First-principles data

Crystal & Symmetry & System & Theory & Remark & Result \\
\hline
2H-AlN & - & Ca$_{\mathrm{Al}}$, lowest-energy structure taken separately for each charge & HSE06 hybrid DFT & not checked against measurements & ε(0/-1) − E$_{VBM}$ at ΔV/V = -1.5% (hydrostatic) 1.026 eV; ε(0/-1) − E$_{VBM}$ at ΔV/V = +1.5% (hydrostatic) 1.008 eV; defect level E(0/-1) − E$_v$, (001) biaxial strain of -2% 1.240 eV; defect level E(0/-1) − E$_v$, (001) biaxial strain of +2% 0.789 eV; thermodynamic transition level (0/-1) relative to the valence band maximum, uniaxial stress along [100] giving -1% strain, energetically preferred orientation 1.062 eV; thermodynamic transition level (0/-1) relative to the valence band maximum, uniaxial stress along [100] giving +1% strain, energetically preferred orientation 0.976 eV \\
rutile SnO$_2$ & - & Ga$_{\mathrm{Sn}}$, lowest-energy structure taken separately for each charge & HSE06 hybrid DFT & the supercell may bias an open shell's anisotropy; not checked against measurements & ε(+1/0) − E$_{VBM}$ at ΔV/V = -1.5% (hydrostatic) 0.338 eV; ε(+1/0) − E$_{VBM}$ at ΔV/V = +1.5% (hydrostatic) 0.394 eV; defect level E(+1/0) − E$_v$, (001) biaxial strain of -2% 0.338 eV; defect level E(+1/0) − E$_v$, (001) biaxial strain of +2% 0.402 eV; thermodynamic transition level ε(+1/0) relative to the valence band maximum, uniaxial stress along [100] giving -1% strain 0.367 eV; thermodynamic transition level ε(+1/0) relative to the valence band maximum, uniaxial stress along [100] giving +1% strain 0.371 eV \\
bixbyite In$_2$O$_3$ & - & V$_{\mathrm{O}}$, lowest-energy structure taken separately for each charge & HSE06 hybrid DFT & the supercell may bias an open shell's anisotropy; not checked against measurements & ε(+2/+1) − E$_{VBM}$ at ΔV/V = -1.5% (hydrostatic) 2.508 eV; ε(+2/+1) − E$_{VBM}$ at ΔV/V = +1.5% (hydrostatic) 2.523 eV; ε(+2/+1) − E$_{VBM}$ at -2% (001) biaxial strain, lowest-energy orientation 2.462 eV; thermodynamic transition level (+2/+1) relative to the valence band maximum, uniaxial stress along [110] giving -1% strain, energetically preferred orientation 2.521 eV; thermodynamic transition level (+2/+1) relative to the valence band maximum, uniaxial stress along [110] giving +1% strain, energetically preferred orientation 2.525 eV \\
β-Si$_3$N$_4$ & P6$_3$/m, hexagonal & O$_{\mathrm{N}}$–O$_{\mathrm{N}}$, lowest-energy structure taken separately for each charge & HSE06 hybrid DFT & the pair may not be bound; its two charges lie on unlike sites or axes; not checked against measurements & ε(+2/0) − E$_{VBM}$ at ΔV/V = -1.5% (hydrostatic) 3.196 eV; ε(+2/0) − E$_{VBM}$ at ΔV/V = +1.5% (hydrostatic) 2.976 eV; defect level E(+2/0) − E$_v$, (001) biaxial strain of -2% 3.378 eV; defect level E(+2/0) − E$_v$, (001) biaxial strain of +2% 2.813 eV; thermodynamic transition level (+2/0) relative to the valence band maximum, uniaxial stress along [100] giving -1% strain, energetically preferred orientation 3.116 eV; thermodynamic transition level (+2/0) relative to the valence band maximum, uniaxial stress along [100] giving +1% strain, energetically preferred orientation 3.033 eV \\
zinc-blende GaP & F-43m & N on P's site next to a vacancy of P, in its lowest form at each charge & HSE06 hybrid DFT & not checked against measurements & ε(+3/+1) − E$_{VBM}$ at ΔV/V = -1.5% (hydrostatic) 0.119 eV; ε(+3/+1) − E$_{VBM}$ at ΔV/V = +1.5% (hydrostatic) 0.342 eV; ε(+3/+1) − E$_{VBM}$ at +2% (001) biaxial strain, lowest-energy orientation 0.247 eV; thermodynamic transition level (+3/+1) relative to the valence band maximum, uniaxial stress along [110] giving -1% strain, energetically preferred orientation 0.099 eV; thermodynamic transition level (+3/+1) relative to the valence band maximum, uniaxial stress along [110] giving +1% strain, energetically preferred orientation 0.235 eV \\
α-Al$_2$O$_3$ & - & V$_{\mathrm{O}}$–Cl$_{\mathrm{O}}$, lowest-energy structure taken separately for each charge & HSE06 hybrid DFT & the supercell may bias an open shell's anisotropy; not checked against measurements & ε(+1/0) − E$_{VBM}$ at ΔV/V = -1.5% (hydrostatic) 6.755 eV; ε(+1/0) − E$_{VBM}$ at ΔV/V = +1.5% (hydrostatic) 6.582 eV; defect level E(+1/0) − E$_v$, (001) biaxial strain of -2% 6.729 eV; defect level E(+1/0) − E$_v$, (001) biaxial strain of +2% 6.318 eV; thermodynamic transition level (+1/0) relative to the valence band maximum, uniaxial stress along [100] giving -1% strain, energetically preferred orientation 6.679 eV; thermodynamic transition level (+1/0) relative to the valence band maximum, uniaxial stress along [100] giving +1% strain, energetically preferred orientation 6.603 eV \\
c-Si & - & V$_{\mathrm{Si}}$–In$_{\mathrm{Si}}$, lowest-energy structure taken separately for each charge & HSE06 hybrid DFT & - & ε(+1/0) − E$_{VBM}$ at ΔV/V = -1.5% (hydrostatic) 0.386 eV; ε(+1/0) − E$_{VBM}$ at ΔV/V = +1.5% (hydrostatic) 0.396 eV; ε(+1/0) − E$_{VBM}$ at -2% (001) biaxial strain, lowest-energy orientation 0.236 eV; ε(+1/0) − E$_{VBM}$ at +2% (001) biaxial strain, lowest-energy orientation 0.208 eV; thermodynamic transition level (+1/0) relative to the valence band maximum, uniaxial stress along [110] giving -1% strain, energetically preferred orientation 0.289 eV; thermodynamic transition level (+1/0) relative to the valence band maximum, uniaxial stress along [110] giving +1% strain, energetically preferred orientation 0.315 eV \\
CuAu-I ordered InGaAs2 & P-4m2 & As on In's site, an ordered alloy, in its lowest form at each charge & HSE06 hybrid DFT & not checked against measurements & ε(+2/+1) − E$_{VBM}$ at ΔV/V = -1.5% (hydrostatic) 0.397 eV; ε(+2/+1) − E$_{VBM}$ at ΔV/V = +1.5% (hydrostatic) 0.386 eV; defect level E(+2/+1) − E$_v$, (001) biaxial strain of -2% 0.284 eV; defect level E(+2/+1) − E$_v$, (001) biaxial strain of +2% 0.439 eV; charge-state transition level (+2/+1) referenced to the VBM under uniaxial stress along [100] of the tetragonal cell giving -1% strain 0.327 eV; charge-state transition level (+2/+1) referenced to the VBM under uniaxial stress along [100] of the tetragonal cell giving +1% strain 0.376 eV \\